Simulation summary

| Formula | Space group | Case | Method | Electron work function [eV] | experiment |
|---|---|---|---|---|---|
| MoBe$_{12}$ | I4/mmm, no. 139 | (101) slab, terminated by a half-occupied layer of Be, with Be and 4 Be beneath | r2SCAN | 4.7 | - |
| NiSi | Pmmn, no. 59 | (110) slab, NiSi-terminated, with NiSi beneath | r2SCAN | 4.8 | NiSi (Pnma): work function 4.84 eV (approximate value) |
| GaAl$_2$C | P6$_3$/mmc, no. 194 | (10-10) slab, terminated by Ga (out of GaAl$_2$), with 2 Al (out of GaAl$_2$) and 2 C beneath | r2SCAN | 3.9 | - |
| D022 TaNi3 | I4/mmm | (101) surface, ending in Ni over Ta | r2SCAN | 4.7 | - |
| ScAgAu$_3$ | Cm, no. 8 | (001) slab, Au-terminated, with Au and Sc beneath | r2SCAN | 4.8 | - |
| Zr$_2$NiAs$_2$ | P6$_3$/mmc, no. 194 | (0001) slab, terminated by a half-occupied layer of As, with Zr beneath | r2SCAN | 4.7 | - |
| LaPt$_2$B | P6$_2$22, no. 180 | (10-10) slab, terminated by a half-occupied layer of LaB, with 2 Pt beneath | r2SCAN | 3.6 | - |
| ErAl2Ge2 | P-3m1 | (0001) surface, ending in Al over Ge | r2SCAN | 4.1 | - |
| CuMnCr$_4$Se$_8$ | F-43m, no. 216 | (100) slab, terminated by 2 Se, with Cr$_2$Se$_2$ beneath | r2SCAN | 5.6 | - |
| Pr$_2$Ni$_2$Sn | Immm, no. 71 | (011) slab, PrNi-terminated, with Sn beneath | r2SCAN | 2.5 | - |
| YPtGe | Pnma, no. 62 | (100) slab, Ge-terminated, with Pt beneath | r2SCAN | 4.9 | - |
| Ca$_2$Al$_3$Si$_4$ | Cmc2$_1$, no. 36 | (101) slab, Ca-terminated, with Al$_2$Si$_2$ beneath | r2SCAN | 3.8 | - |